Simulation summary

Compound	System	Method	Remark	Wave number (harmonic) [cm-1]
α-cristobalite SiO₂(101) surface with 4.9 single silanol groups per nm²	band of the Si-O stretch of OH bonded to Si (mixed with the bend of OH bonded to Si; motion of the slab's own bonds; the 3rd highest in wavenumber of 3 such; one mode per cell) at the reacting site after the step O-H* + SiPh(OMe)3 → O-SiPh(OMe)2* + MeOH, simulation cell of 1.6 nm²	PBEsol	such values missed their lab check in r2SCAN+rVV10; another conformer than in r2SCAN+rVV10; the product may have lower forms	892